Simulation summary

SrCrF4 [No. 140], neutral interstitial Sr (Sr_i), 24-atom host supercell / HSE (remark: doubtful: two programs disagree under PBEsol) / max. atomic spin moment ms: 4.313 μB
HgKC2N2I [Cmcm], substitutional Rb on the K site, 1 out of 6 / HSE / calculated largest Eg near the Fermi energy: 3.631 eV / calculated highest occupied to lowest unoccupied eigenvalue gap: 3.631 eV
Al7SiP6As2 [No. 1], pair in the close arrangement / SCAN+rVV10 (remark: doubtful: it includes the strain energy of another functional's geometry) / defect–defect interaction energy (negative if attractive): 0.024 eV
ZnGePAs [No. 24] / PET-OMAD-S (machine-learned potential) / volume: 21.0 Å^3/atom
Ti4AlC2S(11-20) slab [No. 187], film thickness 4.7 Å / GAM (remark: doubtful: it includes the strain energy of another functional's geometry) / surface formation energy: 2.32 J/m^2
BaLaPd2As2 [No. 164], neutral Pd vacancy (VPd), 24-atom host supercell / r²SCAN+SOC / density of states N(E) averaged over approximately EF ± 0.4 eV: 0.328 states/eV per atom
ZrNbAlC [No. 186] / TM / density of states N(E) averaged over approximately EF ± 0.4 eV: 0.355 states/eV per atom
RbTiSe2(001) slab [No. 15], film thickness 11.0 Å / HSE03 / valence band maximum below the vacuum level: 4.64 eV
Pb3SeTe2 [No. 15] / LDA / volume: 31.4 Å^3/atom
MgAg2Cu [No. 69] / vdW-DF / density of states N(E) averaged over approximately EF ± 0.4 eV: 0.279 states/eV per atom
manganese aluminum (MnAl) [No. 221], (110) slab, film thickness 10.3 Å / HSE (remark: doubtful: it includes the strain energy of another functional's geometry) / surface formation energy: 1.13 J/m^2
Au2SnSb(11-20) slab [No. 160], film thickness 6.2 Å / HISS+SOC / calculated energy gap: 0.00 eV
Rh14CuAl [No. 123], neutral Al-on-Rh antisite defect (AlRh) (site 3 of 5), 32-atom simulation cell, with respect to the elemental phases / PET-OMAD-S (machine-learned potential) / formation enthalpy: -1.60 eV
Sn3AsTe2 [No. 139] / GGA-PBEsol (remark: doubtful) / density of states N(E) averaged over approximately EF ± 0.2 eV: 0.433 states/eV per atom
InGa3Al2N6(10-10) slab [No. 157], film thickness 4.8 Å / GW (G0W0@r²SCAN) / calculated smallest valence-to-conduction band gap at the same k-point: 3.360 eV
rock-salt cadmium oxide, substitutional vanadium on the Cd site, substitution level 1/16 / GGA-PBEsol / energy of substitution: -1.71 eV
Pb3Cd2S5 [No. 12] / r²SCAN / heat of formation: -0.67 eV atom⁻¹
NiCuIn4(101) slab [No. 123], film thickness 7.1 Å / HSE / workfunction: 4.08 eV
CuPtSb [No. 216] / HSEsol / calculated energy gap: 0.00 eV
Ga2Al2S2Te3Se [No. 1] / PET-OMAD-S (machine-learned potential) / volume: 27.0 Å^3/atom
Yb4Rh7Ge6 [No. 229] / TASK (remark: 4f moments left out) / density of states N(E) averaged over approximately EF ± 0.4 eV: 0.344 states/eV per atom / max. atomic spin moment ms: 0.000 μB
Ba2SrMg [No. 99] / GGA-PBEsol / density of states N(E) averaged over approximately EF ± 0.2 eV: 1.427 states/eV per atom / mean Fermi speed: 2.506 10⁵ m/s / Hill shear modulus: 7.26 GPa / E_VRH: 18.12 GPa / elastic tensor component C11: 22.27 GPa / elastic tensor component C12: 4.01 GPa
Co6Pd [R-3m] / MEAM (force field) / bulk elastic modulus: 212 GPa
CaY2Cu [No. 123] / GGA-PBEsol (remark: without LO-TO splitting) / highest phonon wavenumber at q = 0 (without LO–TO splitting): 144 cm^-1